compound & case & functional & remark & result \\
\hline
Hf0.5Zr0.5O2 in the polar orthorhombic Pca2_1 structure with Al replacing 12.5% and Si replacing 6.25% of the cations, charge-balanced by vacancies on 3.12% of the O sites & relaxed lattice parameters and positions (zero stress), one Hf13Zr13Al4Si2O62 SQS, no configurational averaging & r²SCAN+rVV10 & the polar phase is strongly distorted & average AIM (Bader) charge of Al 2.60 e; average AIM (Bader) charge of Hf 2.71 e; average AIM (Bader) charge of Zr 2.68 e; average AIM (Bader) charge of Si 3.30 e; average AIM (Bader) charge of O -1.41 e \\
La-doped wurtzite AlN with La on 16.7% of cation sites & (0001)-oriented film at +3% biaxial strain, single Al40La8N48 special quasirandom structure & r²SCAN+rVV10 & - & average AIM (Bader) charge of Al 2.48 e; average AIM (Bader) charge of La 1.83 e; average AIM (Bader) charge of N -2.37 e \\
Mg/Hf co-substituted wurtzite AlN with cation-site fractions of 4.17% Mg and 4.17% Hf & relaxed lattice parameters and positions (zero stress), one Al44Mg2Hf2N48 SQS, no configurational averaging & r²SCAN+rVV10 & - & average AIM (Bader) charge of Al 2.50 e; average AIM (Bader) charge of Mg 1.69 e; average AIM (Bader) charge of Hf 2.34 e; average AIM (Bader) charge of N -2.46 e \\
Er-doped layered hexagonal AlN (4.17% of cation sites, layers held flat) & relaxed lattice parameters and positions (zero stress), one Al46Er2N48 SQS, no configurational averaging & r²SCAN+rVV10 & - & average AIM (Bader) charge of Al 2.52 e; average AIM (Bader) charge of Er 1.88 e; average AIM (Bader) charge of N -2.50 e \\
Ga-doped layered hexagonal Al0.75Sc0.25N (8.33% of cation sites, layers held flat) & on a wurtzite-phase (0001) template at +1% epitaxial strain, single quasirandom Al32Sc12Ga4N48 supercell & r²SCAN+rVV10 & - & average AIM (Bader) charge of Al 2.52 e; average AIM (Bader) charge of Ga 1.71 e; average AIM (Bader) charge of Sc 1.86 e; average AIM (Bader) charge of N -2.29 e \\
P42/nmc ZrO2 containing 3.12 cation% Al, 3.12 cation% Gd and compensating vacancies on 1.56% of O sites & relaxed lattice parameters and positions (zero stress), one Zr30AlGdO63 SQS, no configurational averaging & r²SCAN+rVV10 & - & average AIM (Bader) charge of Al 2.59 e; average AIM (Bader) charge of Zr 2.69 e; average AIM (Bader) charge of Gd 2.22 e; average AIM (Bader) charge of O -1.36 e \\
Be/Zr co-substituted wurtzite AlN with cation-site fractions of 8.33% Be and 8.33% Zr & relaxed lattice parameters and positions (zero stress), one Al40Be4Zr4N48 SQS, no configurational averaging & r²SCAN+rVV10 & - & average AIM (Bader) charge of Al 2.50 e; average AIM (Bader) charge of Be 1.73 e; average AIM (Bader) charge of Zr 2.29 e; average AIM (Bader) charge of N -2.42 e \\
polar Pca2₁ ZrO2 with cation-site Al and anion-site F fractions of 12.5% and 6.25% respectively & relaxed lattice parameters and positions (zero stress), one Zr28Al4O60F4 SQS, no configurational averaging & r²SCAN+rVV10 & the polar phase is strongly distorted; a more distorted form of the stress-free polar phase is lower & average AIM (Bader) charge of Al 2.61 e; average AIM (Bader) charge of Zr 2.69 e; average AIM (Bader) charge of O -1.37 e; average AIM (Bader) charge of F -0.86 e \\